Simulation summary

amorphous C54H46 at 2.347 g/cm³; r²SCAN+rVV10 (remark: a learned potential made the glass); modulus of elasticity 319 GPa; average CN 3.78; bond length (mean) 1.499 Å; E_form 0.207 eV/atom; hydrostatic stress (compression positive) 29 GPa
a-GeTeSe (atomic ratio Ge:Te:Se = 33:34:33); r²SCAN with HSE06's shift (remark: a learned potential made the glass); refractive index (1550 nm) 3.370
a-Sn18.5Zn11.1Zr7.4O63; r²SCAN+rVV10 (remark: a learned potential made the glass); material density 6.152 g/cc; modulus of elasticity 127 GPa; average cation CN 5.58; bond length (mean) 2.070 Å; E_form -2.13 eV/atom
amorphous Hf60Zr40 oxide; r²SCAN with HSE06's shift (remark: a learned potential made the glass); calculated Tauc band gap 5.20 eV; refractive index (633 nm) 2.145
a-SiB1.243N0.459 (density 2.293 g/cm³); r²SCAN+rVV10 (remark: a learned potential made the glass); modulus of elasticity 156 GPa; average CN 4.22; bond length (mean) 1.916 Å; E_form -0.0696 eV/atom; hydrostatic stress (compression positive) -2.6 GPa
amorphous Si57Li35Zn8 oxide; r²SCAN (remark: a learned potential made the glass); static relative permittivity 6.17
a-AgSeS (atomic ratio Ag:Se:S = 18:50:32); r²SCAN+rVV10 (remark: a learned potential made the glass); material density 4.583 g/cc; modulus of elasticity 21.6 GPa; average CN 2.95; bond length (mean) 2.471 Å; E_form 0.0862 eV/atom
a-Al20.2La11.9Hf5.3Si3.7O44.1N14.7; r²SCAN with HSE06's shift (remark: a learned potential made the glass); calculated Tauc band gap 4.34 eV; refractive index (633 nm) 1.982